First-principles data

Q: What does RPBE on rescaled PBEsol geometries give for the (5 5 -1) face of Rh [Fm-3m, cubic] (miscut from (110), without reconstruction) (remark: not checked against measurements)?
A: The work function is 4.5 eV.

Q: What does RPBE give for two layers of pseudomorphic Ni on Ru(0001) (remark: the added element's arrangement is assumed)?
A: The work function is 4.6 eV.

Task: estimate the r²SCAN result for cleavage through a sheet of interstitial B in the (111) plane of CoSi2 [Fm-3m] (fluorite-type structure, 2.05 B per nm² or 1 per 4 primitive cells of the plane, neutral cell, cut between atomic planes 1.53 Å apart, with Si outermost on both sides, with B on the relaxed surface after cleaving) (remark: may depend on the slab's thickness).
Answer: work function (of the face with B) 4.7 eV

Q: What does r²SCAN give for the (101) surface of TiAl3 [I4/mmm] (D022 structure, 17.4 Å slab, relaxed in the 1×1 cell, cut between atomic planes 0.87 Å apart, with Al outermost on both sides) (remark: r2SCAN probably overstates the clean faces' magnetism)?
A: The work function (the lower of its 2 distinct values) is 4.0 eV and the work function (the higher of its 2 distinct values) is 4.5 eV.

Q: What does PBEsol give for the (5 -1 1) face of Ni [Fm-3m, cubic] (miscut from (100), without reconstruction) (remark: not checked against measurements)?
A: The work function is 4.9 eV.

Task: estimate the PBEsol result for the (4 3 -1) face of WSi2 (C11b structure, unreconstructed step vicinal to (110), PBEsol rank-3 edge termination at midway chemical potentials, lowest coordination on W (5 neighbours), nonstoichiometry −1 Si per period vs. bulk and terraces) (remark: not checked against measurements).
Answer: work function 4.2 eV

Q: What does r²SCAN+rVV10 on rescaled PBEsol geometries give for the (3 3 -2) face of MoSi2 (C11b structure, stepped surface near (110), unreconstructed, energetically favoured step termination (PBEsol, midpoint chemical potentials), edge atom of lowest coordination Si (5 neighbours), 1 more Si atom per period than stoichiometric) (remark: not checked against measurements)?
A: The work function is 4.3 eV.

Task: estimate the PBEsol result for the (322) surface of W [Im-3m] (unreconstructed, vicinal to (211)) (remark: not checked against measurements).
Answer: work function 4.3 eV
In the lab, W (bcc, Im-3m) shows a work function of 4.54 eV (photoemission).